DFT results

Q: What does SOGGA give for Zr$_4$Ag$_4$Si$_5$Ge$_3$ (space group I$\bar{4}$2m, No. 121)?
A: The density of states within about 0.4 eV of the Fermi energy is 0.400 states/eV per atom.

Task: estimate the DFT-PBEsol result for I substituting for Te (4-fold site) in V4AgTe8 (space group I-4m2) (1 in 16).
Answer: density of states within about 0.4 eV of the Fermi energy 0.561 states/eV per atom, spin polarisation near the Fermi level 14.97 %, total magnetic moment per cell 12.65 μB and highest spin magnetic moment among all atomic sites 1.635 μB

Q: What does DFT (LDA) give for CaMgAg$_2$Au$_3$ (space group C2, No. 5)?
A: The density of states within about 0.4 eV of the Fermi energy is 0.321 states/eV per atom.

Task: estimate the DFT-HSE06 result for an Al$_{Zn}$ center in Y$_2$Ni$_3$ZnGe$_4$ (space group P$\bar{4}$m2, No. 115) (1 out of 4).
Answer: density of states within about 0.4 eV of the Fermi energy 0.293 states/eV per atom

Task: estimate the DFT-PBEsol result for W substituting for Pt in Ti3Pt (space group Pm-3n) (1 in 8).
Answer: density of states within about 0.4 eV of the Fermi energy 1.253 states/eV per atom

Q: What does DFT (LDA) give for HfTiZr$_4$N$_2$ (space group C2/m, No. 12)?
A: The density of states within about 0.4 eV of the Fermi energy is 0.708 states/eV per atom.

Q: What does HSE03 give for LaPt$_4$Au$_8$ (space group I4/mmm, No. 139)?
A: The density of states within about 0.4 eV of the Fermi energy is 0.334 states/eV per atom, the G$_{Hill}$ is 38.91 GPa, the Hill Young's modulus E$_H$ is 107.0 GPa, the elastic stiffness coefficient c$_{11}$ is 237.4 GPa, the elastic stiffness coefficient c$_{12}$ is 93.64 GPa and the elastic stiffness coefficient c$_{13}$ is 112.4 GPa.

Q: What does r2SCAN+D3(BJ) give for a Ta$_{V}$ center (site 1 of 2) in ZrV$_2$SnSe$_8$ (space group P2/m, No. 10) (1 out of 4)?
A: The density of states within about 0.4 eV of the Fermi energy is 0.435 states/eV per atom, the spin polarisation near the Fermi level is 62.65 %, the total magnetic moment per cell is 3.92 μB and the highest spin magnetic moment among all atomic sites is 1.905 μB.

Task: estimate the DFT-HSE06 result for a Cu$_{Al}$[0] center in CuZn$_2$Al (space group I4/mmm, No. 139) (36 atoms/cell).
Answer: density of states within about 0.4 eV of the Fermi energy 0.269 states/eV per atom

Task: estimate the DFT-r2SCAN result for a Mg$_{Sn}$ center in α-Sn (1 out of 32) (remark: doubtful).
Answer: density of states within about 0.4 eV of the Fermi energy 0.253 states/eV per atom

Q: What does HSEsol give for Al substituting for Ni in Hf2TiNi2 (space group C2/m) (1 in 14)?
A: The density of states within about 0.4 eV of the Fermi energy is 0.763 states/eV per atom.

Q: What does DFT-r2SCAN give for a Cd$_{Al}$ center in MgLaPt$_4$Al$_2$ (space group R$\bar{3}$m, No. 166) (1 out of 8)?
A: The density of states within about 0.4 eV of the Fermi energy is 0.368 states/eV per atom.